Calculations on the reaction NH3 → NH2* + H* (dissociative adsorption) on bare GaN film surface, (10-10) orientation (A = 0.99 nm² per surface cell) with r²SCAN+rVV10 yield a d(H–N) at the TS (bond formed) of 1.29 Å, a d(N–Ga) at the TS (bond formed) of 1.97 Å, a transition-state interatomic distance of the H–N bond broken in the reaction of 1.33 Å and a lower bound on the magnitude of the imaginary frequency at the transition state of 1106 cm-1.